Simulation summary

C7H13Cl2N [#19] by HSE06+D3(BJ) → computed lowest direct bandgap 6.473 eV
ordered Cs2Zn0.5Cd0.5SbH [#6], uniaxially strained by +0.5% along [001] by HSE06 → computed lowest direct bandgap 1.901 eV
Ti2Pt3S3Se7 [P3m1], on the lattice of Zr2Pt3S3Se7 by GFN1-xTB (tight binding) (remark: doubtful: the gap is so narrow that the bands may be crossed or inverted) → computed lowest direct bandgap 0.063 eV
SrLa2SnO6 [#146], +1% equibiaxial strain in (0001) by HSE06 → computed lowest direct bandgap 5.325 eV, strain-induced change in total energy 2.230 meV per atom, avg. in-plane stress (+ = tension) 2.403 GPa
Cs2AuBi [#63] by DD-RSH-CAM → computed lowest direct bandgap 1.414 eV
C2H6Zn [#14] by DD-RSH-CAM → computed lowest direct bandgap 7.413 eV
TeOCl4 [I4/m] by r2SCAN → computed lowest direct bandgap 1.518 eV
ordered In0.25Ga0.75Sb0.25As0.75 [#1] by HSE06 → computed lowest direct bandgap 0.638 eV